First-principles data

Calculations on tetragonal Fe₇Ni (space group No. 139) with SevenNet-0 (machine-learned potential) yield an atomic volume of 11.5 Å³/atom.

With r2SCAN+D3(BJ), we obtain for monoclinic benzene (C₆H₆) a conduction-band effective mass of 1.42 mₑ.

With v2-sregTM, we obtain for monoclinic Ag₂ZnSnSTe₃ (space group No. 8) a reflectance R at λ = 589 nm of 27.82 %, a refractive index n (λ = 589 nm) of 3.062, an Im(ñ) at 589 nm of 0.684, a refractive index n (λ = 193 nm) of 1.491 and an Im(ñ) at 193 nm of 2.097.

With HSE06, we obtain for Cd5MgSe4Te2 (space group P3m1) a calculated VBM–CBM gap of 1.12 eV.

With HSE06+D3(BJ), we obtain for monoclinic Te₃Se₄ (space group No. 12) (at p = 4.5 GPa) a mean density of states in a window of roughly ±0.2 eV centred on EF of 0.098 states/eV per atom.

With PET-OMat-S (machine-learned potential), we obtain for monoclinic FePdSe₄ (space group No. 14) an atomic volume of 18.2 Å³/atom.

With rVV10, we obtain for monoclinic GeH₃BCl₅NSi (space group No. 11) a formation enthalpy of -0.79 eV atom⁻¹.

With r2SCAN0, we obtain for rhombohedral CsAlS₂ (space group No. 166) a calculated Eg (direct) of 4.428 eV.

Calculations on tetragonal Fe₂NiB (space group No. 82) (under uniaxial strain of +1% in the [001] direction) with GGA-PBEsol yield an atomic volume of 9.2 Å³/atom.

Calculations on tetragonal Sc₃Ni₂Hg (space group No. 123) with HSE06 yield a formation enthalpy of -0.51 eV atom⁻¹.

With SevenNet-l3i5 (machine-learned potential), we obtain for Ni8Ge (space group I4/mmm) a stiffness matrix element C44 of 101.5 GPa, a Poisson's ratio from the Hill-averaged bulk and shear moduli of 0.346, a longitudinal wave speed cL in a polycrystal of 5.638 km/s, a polycrystalline transverse sound velocity of 2.734 km/s and a Debye temperature from elastic wave velocities of 410.5 K.

Calculations on tetragonal TaW₅Mo₄ (space group No. 123) ((001)-plane biaxial strain: +1.5%) with GGA-PBEsol yield a strain energy per atom of 11.04 meV per atom and a ⟨σ∥⟩ (tension positive) of 7.641 GPa.

Calculations on HfSn4S4Se6 (space group P3m1) (+2% biaxial strain in the (0001) plane) with LDA yield a strain energy per atom of 7.137 meV per atom and a ⟨σ∥⟩ (tension positive) of 2.494 GPa.

With GGA-PBEsol, we obtain for orthorhombic Pt₃Te₂ (space group No. 63) an atomic volume of 19.8 Å³/atom.

Calculations on rhombohedral double perovskite Ba₂BiSbO₆ with GGA-PBEsol yield a calculated VBM–CBM gap of 1.83 eV.

With M06, we obtain for tetragonal ordered Si₀.₁₂₅Ge₀.₈₇₅ (space group No. 115) (under uniaxial strain of -1.5% in the [001] direction) a calculated Eg (direct) of 1.163 eV.